Computed values

HSE06 ΔSCF on r2SCAN+rVV10 geometries gives an F atom (in F2Si; bonded to Si; one of 2 alike) of reacted SiF2 (inserted into a surface Si-Si bond) on 2×1-reconstructed Si(100) slab with both atoms of every dimer singly H-terminated (coverage 0.85 per nm²) (remark: its lab check passed, but had no case like this; other products may be lower) a core-level F 1s binding energy (from the vacuum level of the adsorbate-free surface, calibrated to one measured line) of 690.67 eV.
PBEsol ΔSCF on r2SCAN+rVV10 geometries predicts that an F atom (in C5HF6O2; bonded to C; F-C 1.33 Å; one of 3 alike) of reacted hexafluoroacetylacetone (enol) (split into C5HF6O2 (on Ga and O) and H (on O)) on pristine (010) facet of β-phase Ga2O3 (coverage 0.73 per nm²) (remark: its lab check passed, but had no case like this; the surface is metastable, as it has a lower form; other products may be lower) has a core-level F 1s binding energy (from the vacuum level of the adsorbate-free surface, calibrated to one measured line) of 694.15 eV.
HSE06 ΔSCF on r2SCAN+rVV10 geometries predicts that an F atom (bonded to Hf; accepting an H bond from N; one of 2 alike) of intact adsorbed HfF4 on β-Si3N4(0001) with 6.0 NH2 and 6.0 NH per nm² (coverage 0.67 per nm²) (remark: its lab check passed, but had no case like this) has a core-level F 1s binding energy (from the vacuum level of the adsorbate-free surface, calibrated to one measured line) of 688.73 eV.
r2SCAN ΔSCF on r2SCAN+rVV10 geometries gives an F atom (bonded to Ti of the surface; one of 3 alike) of reacted hexafluorobutadiene (split into C4F3 (on Si and Ti) and 3 × F (on Ti)) on clean C54 TiSi2(001) surface (coverage 0.64 per nm²) (remark: its lab check passed, but had no case like this; the thin slab distorts; the surface is metastable, as it has a lower form; other products may be lower) a core-level F 1s binding energy (from the Fermi level, calibrated to one measured line) of 683.54 eV.
r2SCAN ΔSCF on r2SCAN+rVV10 geometries gives an F atom (bonded to Al of the surface) of the adsorbed product of the step MoF6 → MoF5* + F* on bare α-Al2O3(0001) (coverage 0.73 per nm²) (remark: its lab check passed, but had no case like this; the product may have lower forms) a core-level F 1s binding energy (from the vacuum level of the adsorbate-free surface, calibrated to one measured line) of 689.01 eV.
r2SCAN ΔSCF on r2SCAN+rVV10 geometries gives an F atom (in C4F5; bonded to C, and to Ru of the surface) of reacted hexafluorobutadiene (split into F (on Ru) and C4F5 (on O and Ru)) on Ru(0001)-p(2×2)-O (θ = 1/4, hcp sites) (coverage 0.99 per nm²) (remark: its lab check passed, but had no case like this; other products may be lower) a core-level F 1s binding energy (from the Fermi level, calibrated to one measured line) of 685.38 eV.
PBEsol ΔSCF on HSE06 geometries gives an added F atom (bonded to 1 Si at 1.61 Å; 0.7 Å into the amorphous SiO2 from the interface) at a Si dangling bond (backed by three Si) with added F (charge 0; at the interface) in a stack of Si(001) with an overlayer of SiO2 (remark: atoms' shifts narrowly missed their lab check; one small model of the interface) a core-level F 1s binding energy (from the valence band maximum of Si, calibrated to one measured line) of 685.40 eV.
r2SCAN ΔSCF on r2SCAN+rVV10 geometries gives an F atom (bonded to C of the surface) of reacted F2 (split into F (on Si) and CH3F (with CH3 from the slab, with no bond to the surface)) on amorphous SiO2 with 4.1 Si-CH3 per nm² (coverage 0.69 per nm²) (remark: its lab check passed, but had no case like this; one small patch, and a learned potential made the glass; other products may be lower) a core-level F 1s binding energy (from the vacuum level of the adsorbate-free surface, calibrated to one measured line) of 691.02 eV.
PBEsol ΔSCF on r2SCAN+rVV10 geometries predicts that an F atom (in F4S; bonded to S; F-S 1.55 Å; one of 2 alike) of reacted SF6 (split into F4S (on Co) and 2 × F (on Co)) on clean Co(0001) (coverage 1.19 per nm²) (remark: its lab check passed, but had no case like this; other products may be lower; a charge-transfer final state, so the main line may lie higher) has a core-level F 1s binding energy (from the Fermi level, calibrated to one measured line) of 687.21 eV.
PBEsol ΔSCF on r2SCAN+rVV10 geometries predicts that an F atom (in F5W; bonded to W, and to Al of the surface; one of 2 alike) of reacted WF6 (split into F5W (on Al) and F (on Al)) on clean Al(111) (coverage 0.91 per nm²) (remark: its lab check passed, but had no case like this; other products may be lower) has a core-level F 1s binding energy (from the Fermi level, calibrated to one measured line) of 684.86 eV.
PBEsol ΔSCF on r2SCAN+rVV10 geometries gives an F atom (bonded to C; one of 5 alike) of intact adsorbed hexafluoroacetylacetone (enol) on bare m-ZrO2(-111) surface (coverage 0.75 per nm²) (remark: its lab check passed, but had no case like this; at best metastable, as a reacted form is lower) a core-level F 1s binding energy (from the vacuum level of the adsorbate-free surface, calibrated to one measured line) of 693.06 eV.
RPBE ΔSCF on r2SCAN+rVV10 geometries gives an F atom (bonded to S; one of 2 alike) of intact adsorbed SF4 on clean Rh(111) (coverage 1.01 per nm²) (remark: its lab check passed, but had no case like this) a core-level F 1s binding energy (from the Fermi level, calibrated to one measured line) of 684.70 eV.
r2SCAN ΔSCF on r2SCAN+rVV10 geometries predicts that a surface F atom (bonded to Al, and to Si of the adsorbate; level with the adsorbate-free surface's top heavy atom) beside reacted SiCl4 (split into Cl3Si (on F) and Cl (on Al)) on AlN(0001) with 3/4 ML of F (1 ML = one per top-layer Al atom) (coverage 1.00 per nm²) (remark: its lab check passed, but had no case like this; the slab has an unscreened polarization field; the slab's own field lowers the top's lines by roughly 0.55 eV against the substrate's; other products may be lower) has a core-level F 1s binding energy (from the vacuum level of the adsorbate-free surface, calibrated to one measured line) of 694.94 eV.
PBEsol ΔSCF on r2SCAN+rVV10 geometries gives an F atom (bonded to 2 Zn of the surface) of reacted ClF3 (split into ClF2 (on In and O) and F (on Zn)) on clean a-InGaZnO4 slab (coverage 0.86 per nm²) (remark: its lab check passed, but had no case like this; one small patch, and a learned potential made the glass; other products may be lower) a core-level F 1s binding energy (from the vacuum level of the adsorbate-free surface, calibrated to one measured line) of 689.78 eV.
PBEsol ΔSCF on r2SCAN+rVV10 geometries gives an F atom (bonded to C, and to Hf of the surface) of intact adsorbed hexafluoroacetylacetone (enol) on amorphous HfO2 with 6.7 OH per nm² (coverage 0.84 per nm²) (remark: its lab check passed, but had no case like this; one small patch, and a learned potential made the glass; at best metastable, as a reacted form is lower; a bond of the surface opens) a core-level F 1s binding energy (from the vacuum level of the adsorbate-free surface, calibrated to one measured line) of 693.07 eV.
r2SCAN ΔSCF on r2SCAN+rVV10 geometries gives an F atom (bonded to 2 Al of the surface) of reacted ClF3 (split into Cl (on Al and Ni) and 3 × F (on Al)) on clean (110) surface of NiAl (coverage 1.08 per nm²) (remark: its lab check passed, but had no case like this; other products may be lower) a core-level F 1s binding energy (from the Fermi level, calibrated to one measured line) of 685.33 eV.